Calculated properties

formula, space group, system, theory, largest long-lived d-shell local moment in the paramagnetic state [μ_B], max. d-shell μ_inst [μ_B], mass enhancement m*/m
tetragonal ZrWCoSi₂, "I4̄m2, #119", -, PBEsol+DMFT, 0.559, 1.502, 1.482
Fe3B, I-42m, +3% biaxial strain in the (001) plane, PBEsol+DMFT, 1.285, 2.115, 2.609
TiIr2Ga, I4/mmm, -3% uniaxial strain along [001], PBEsol+DMFT, 0.000, 1.500, 1.042
tetragonal CoAg₂Cu₂, "I4/mmm, #139", ε_biax = +1% in the (001) plane, PBEsol+DMFT, 1.377, 1.742, 5.017